DFT results

## trigonal Hf1 S6 Ti1 Zr1 (P3m1, no. 156)
TPSS results
calculated widest band gap in the vicinity of the Fermi level: 0.483 eV
calculated energy of the lowest unoccupied state relative to the highest occupied state: 0.483 eV

## tetradymite-type Sb2SeTe2, sulfur on the selenium site, 1/13 substitution
rVV10 results
substitution energy: -0.14 eV